Simulation summary

- bare hexagonal La2O3(0001), O atom (in CHO2; bonded to C, and to 2 La of the surface) of reacted HCOOH (split into CHO2 (on La) and H (on O)), coverage 0.83 per nm²: r2SCAN ΔSCF on r2SCAN+rVV10 geometries (remark: its lab check passed, but had no case like this; the substrate's O line converged slowly; other products may be lower) initial-state contribution to the substrate-referenced oxygen 1s binding-energy shift 1.63 eV